Crystal & Case & Theory & Remark & Result \\
\hline
Si–H bond-breaking reaction of the model silicon cluster SiH(SiH$_3$)F-H with HF$_2$⁻ in water & 3 additional explicit water molecules, 1 M etchant, associative mechanism & r2SCAN-D4/SMD//B3LYP-D4 & this method missed its lab check & complexation free energy at 25 °C (reactant complex minus separated reactants) 22.6 kJ/mol; G(adduct intermediate) − G(separated reactants) at 25 °C 9.0 kJ/mol; Gibbs energy of the second transition state relative to the separated reactants (Si-O forms, Si-H breaks and H transfer, 25 °C) 39.1 kJ/mol; Gibbs free energy change from the separated reactants to the product complex at 25 °C -92.8 kJ/mol \\
the aqueous cleavage of the Si-O bond of SiF3-OSn(OH)3 (a cluster model of a silicate of Sn) by F⁻ & 3 further explicit waters, etchant at 1 mol/L, associative path & PBE0-D3(BJ)/SMD//B3LYP-D4 & this method missed its lab check; includes the metal's uptake of water; the metal may hold too few waters; forms with a further bridge, which can be much lower, were left out & complexation free energy at 25 °C (reactant complex minus separated reactants) -36.4 kJ/mol; Gibbs free energy of the first transition state (Si-F bond formation) relative to the separated reactants at 25 °C -20.9 kJ/mol; free energy of intermediate 1 (adduct) at 25 °C with respect to the separated reactants -40.2 kJ/mol; Gibbs free energy of TS2 (2 H transfers) relative to the separated reactants at 25 °C -21.3 kJ/mol; Gibbs energy ΔG of the 2nd intermediate (addition complex) relative to the infinitely separated reactants at 25 °C -38.6 kJ/mol; G(TS3, Si-O forming) − G(separated reactants) at 25 °C -18.7 kJ/mol \\
aqueous Si-Si bond oxidation by H$_2$O$_2$ with added NH$_3$ in the SiHF$_2$-SiH$_3$ cluster used to model silicon & 1 mol dm⁻³ preassociated etchant, 3 further water molecules treated explicitly, oxidation in more than one elementary step & r2SCAN-D4/SMD//B3LYP-D4 & this method missed its lab check & complexation free energy at 25 °C (reactant complex minus separated reactants) 22.5 kJ/mol; Gibbs free energy of the first transition state (Si-O bond formation and H transfer) relative to the separated reactants at 25 °C 24.0 kJ/mol; G(adduct intermediate) − G(separated reactants) at 25 °C -19.3 kJ/mol; Gibbs energy at 25 °C of the second activated complex (formation of Si–O, scission of Si–Si and O–O, transfer of hydrogen) taking the separated reactants as zero -24.6 kJ/mol; Gibbs free energy change from the separated reactants to the product complex at 25 °C -557.7 kJ/mol \\
the aqueous cleavage of the Ge-O bond of GeH3-OH by acid hydrolysis with H3O⁺ & 3 further explicit waters, etchant at 1 mol/L, associative path & ωB97M-V/SMD//B3LYP-D4 & this method missed its lab check & complexation free energy at 25 °C (reactant complex minus separated reactants) 20.9 kJ/mol; Gibbs free energy of the first transition state (Ge-O bond formation and H transfer) relative to the separated reactants at 25 °C 31.4 kJ/mol; G(adduct intermediate) − G(separated reactants) at 25 °C 23.3 kJ/mol; ΔG‡ of the second TS (Ge–O scission with H transfer, 25 °C) measured from the separated reactants 34.2 kJ/mol; Gibbs free energy change from the separated reactants to the product complex at 25 °C 21.3 kJ/mol \\